Calculations on Mo on Zr's site at the I2 stacking fault on (0001) in Zr (zirconium) (P6₃/mmc) with DFT-r2SCAN (remark: this method missed its lab check; a lower structure may be missing) yield a change in fault energy per 1% of sites, estimated for a dilute random solid solution of -11.1 mJ/m².